Ag7Pd2Ca3 (R-3m, rhombohedral) by DFT (r2SCAN) => interband part of Im ε(ω) at a photon energy of 0.5 eV 80, interband part of Im ε(ω) at a photon energy of 0.75 eV 41, interband part of Im ε(ω) at a photon energy of 1 eV 28, interband part of Im ε(ω) at a photon energy of 1.25 eV 14, interband part of Im ε(ω) at a photon energy of 1.5 eV 9.7, interband part of Im ε(ω) at a photon energy of 2 eV 5.8
InNi2Y6 (Immm, orthorhombic) by DFT (r2SCAN) => interband part of Im ε(ω) at a photon energy of 3 eV 11, interband part of Im ε(ω) at a photon energy of 5 eV 5.6
Ag2RhLa (I4/mmm, tetragonal) by DFT (r2SCAN) => interband part of Im ε(ω) at a photon energy of 3 eV 16, interband part of Im ε(ω) at a photon energy of 5 eV 8.7
CsTl6Bi2 (P4/mmm) by r2SCAN+rVV10 => interband part of Im ε(ω) at a photon energy of 3 eV 12, interband part of Im ε(ω) at a photon energy of 5 eV 4.3
CoMnScC2 (I-4m2, tetragonal) by DFT (r2SCAN) => interband part of Im ε(ω) at a photon energy of 0.5 eV 25, interband part of Im ε(ω) at a photon energy of 0.75 eV 29, interband part of Im ε(ω) at a photon energy of 1 eV 24, interband part of Im ε(ω) at a photon energy of 1.25 eV 18, interband part of Im ε(ω) at a photon energy of 1.5 eV 21, interband part of Im ε(ω) at a photon energy of 2 eV 20
Cu4MgCa2 (I4/mcm, tetragonal) by DFT (r2SCAN) => interband part of Im ε(ω) at a photon energy of 3 eV 5.6, interband part of Im ε(ω) at a photon energy of 5 eV 3.6
Sn6NiSr2 (Amm2, orthorhombic) by DFT (r2SCAN) => interband part of Im ε(ω) at a photon energy of 0.5 eV 42, interband part of Im ε(ω) at a photon energy of 0.75 eV 29, interband part of Im ε(ω) at a photon energy of 1 eV 32, interband part of Im ε(ω) at a photon energy of 1.25 eV 23, interband part of Im ε(ω) at a photon energy of 1.5 eV 18, interband part of Im ε(ω) at a photon energy of 2 eV 15
InTa4C3 (P6_3/mmc, hexagonal) by DFT (r2SCAN) => interband part of Im ε(ω) at a photon energy of 0.5 eV 38, interband part of Im ε(ω) at a photon energy of 0.75 eV 22, interband part of Im ε(ω) at a photon energy of 1 eV 21, interband part of Im ε(ω) at a photon energy of 1.25 eV 18, interband part of Im ε(ω) at a photon energy of 1.5 eV 25, interband part of Im ε(ω) at a photon energy of 2 eV 29
AgZr2Sc (Pmma, orthorhombic) by DFT (r2SCAN) => interband part of Im ε(ω) at a photon energy of 3 eV 12, interband part of Im ε(ω) at a photon energy of 5 eV 7.0
ordered ZnGa2.25Al2.75 (Cmmm, orthorhombic) by DFT (r2SCAN) => interband part of Im ε(ω) at a photon energy of 3 eV 7.3, interband part of Im ε(ω) at a photon energy of 5 eV 1.4
Rh3NiY4 (Pmmm, orthorhombic) by DFT (r2SCAN) => interband part of Im ε(ω) at a photon energy of 3 eV 9.7, interband part of Im ε(ω) at a photon energy of 5 eV 8.6
In3Se (Imma, orthorhombic) by r2SCAN+rVV10 => interband part of Im ε(ω) at a photon energy of 0.5 eV 60, interband part of Im ε(ω) at a photon energy of 0.75 eV 44, interband part of Im ε(ω) at a photon energy of 1 eV 34, interband part of Im ε(ω) at a photon energy of 1.25 eV 29, interband part of Im ε(ω) at a photon energy of 1.5 eV 25, interband part of Im ε(ω) at a photon energy of 2 eV 21
Cu2V (I4/mmm, tetragonal) by DFT (r2SCAN) => interband part of Im ε(ω) at a photon energy of 3 eV 18, interband part of Im ε(ω) at a photon energy of 5 eV 7.7
Al2RuHf6 (P-62m, hexagonal) by DFT (r2SCAN) => interband part of Im ε(ω) at a photon energy of 3 eV 17, interband part of Im ε(ω) at a photon energy of 5 eV 9.8
Ga3Pd4 (R-3, rhombohedral) by DFT (r2SCAN) => interband part of Im ε(ω) at a photon energy of 3 eV 11, interband part of Im ε(ω) at a photon energy of 5 eV 7.1
AgSn2Se4 (Fd-3m) by r2SCAN+rVV10 => interband part of Im ε(ω) at a photon energy of 0.5 eV 0.50, interband part of Im ε(ω) at a photon energy of 0.75 eV 0.00, interband part of Im ε(ω) at a photon energy of 1 eV 0.00, interband part of Im ε(ω) at a photon energy of 1.25 eV 0.36, interband part of Im ε(ω) at a photon energy of 1.5 eV 3.0, interband part of Im ε(ω) at a photon energy of 2 eV 3.5
Pt4PdSb2 (P4/mmm, tetragonal) by DFT (r2SCAN) => interband part of Im ε(ω) at a photon energy of 3 eV 15, interband part of Im ε(ω) at a photon energy of 5 eV 7.7
D8m V5Si3 by DFT (r2SCAN) => interband part of Im ε(ω) at a photon energy of 3 eV 17, interband part of Im ε(ω) at a photon energy of 5 eV 8.4
GaV4C2P (P-6m2, hexagonal) by DFT (r2SCAN) => interband part of Im ε(ω) at a photon energy of 3 eV 14, interband part of Im ε(ω) at a photon energy of 5 eV 14
InRh5Sc2 (Pbam, orthorhombic) by DFT (r2SCAN) => interband part of Im ε(ω) at a photon energy of 3 eV 18, interband part of Im ε(ω) at a photon energy of 5 eV 8.1
GaAgCu (P4/nmm, tetragonal) by DFT (r2SCAN) => interband part of Im ε(ω) at a photon energy of 3 eV 9.9, interband part of Im ε(ω) at a photon energy of 5 eV 5.2
Pd4LaB (P6/mmm, hexagonal) by DFT (r2SCAN) => interband part of Im ε(ω) at a photon energy of 3 eV 13, interband part of Im ε(ω) at a photon energy of 5 eV 8.1
ZnIr2Zr (P4/mmm, tetragonal) by DFT (r2SCAN) => interband part of Im ε(ω) at a photon energy of 3 eV 17, interband part of Im ε(ω) at a photon energy of 5 eV 15
AgRu2Y4 (R-3m, rhombohedral) by DFT (r2SCAN) => interband part of Im ε(ω) at a photon energy of 3 eV 11, interband part of Im ε(ω) at a photon energy of 5 eV 8.2
Mg2Ag5Ga4 (Immm) by DFT (r2SCAN) => interband part of Im ε(ω) at a photon energy of 3 eV 11, interband part of Im ε(ω) at a photon energy of 5 eV 3.3
Rh4Mg8Sr (I4/mmm, tetragonal) by DFT (r2SCAN) => interband part of Im ε(ω) at a photon energy of 0.5 eV 62, interband part of Im ε(ω) at a photon energy of 0.75 eV 38, interband part of Im ε(ω) at a photon energy of 1 eV 24, interband part of Im ε(ω) at a photon energy of 1.25 eV 20, interband part of Im ε(ω) at a photon energy of 1.5 eV 15, interband part of Im ε(ω) at a photon energy of 2 eV 13
RuFeTaGe (F-43m, cubic) by DFT (r2SCAN) => interband part of Im ε(ω) at a photon energy of 0.5 eV 36, interband part of Im ε(ω) at a photon energy of 0.75 eV 28, interband part of Im ε(ω) at a photon energy of 1 eV 24, interband part of Im ε(ω) at a photon energy of 1.25 eV 23, interband part of Im ε(ω) at a photon energy of 1.5 eV 19, interband part of Im ε(ω) at a photon energy of 2 eV 20
CdNi4Th (F-43m, cubic) by DFT (r2SCAN) => interband part of Im ε(ω) at a photon energy of 3 eV 13, interband part of Im ε(ω) at a photon energy of 5 eV 12
Zn2Ni3Ta (P4/mmm, tetragonal) by DFT (r2SCAN) => interband part of Im ε(ω) at a photon energy of 3 eV 11, interband part of Im ε(ω) at a photon energy of 5 eV 9.9
Ni2Hf3Ge3 (Cmcm, orthorhombic) by DFT (r2SCAN) => interband part of Im ε(ω) at a photon energy of 3 eV 13, interband part of Im ε(ω) at a photon energy of 5 eV 11
Pd5Mn2Mg (I4/mmm, tetragonal) by DFT (r2SCAN) => interband part of Im ε(ω) at a photon energy of 3 eV 12, interband part of Im ε(ω) at a photon energy of 5 eV 5.0
ScNi2RuC (P4/mmm) by DFT (r2SCAN) => interband part of Im ε(ω) at a photon energy of 0.5 eV 34, interband part of Im ε(ω) at a photon energy of 0.75 eV 24, interband part of Im ε(ω) at a photon energy of 1 eV 17, interband part of Im ε(ω) at a photon energy of 1.25 eV 17, interband part of Im ε(ω) at a photon energy of 1.5 eV 16, interband part of Im ε(ω) at a photon energy of 2 eV 22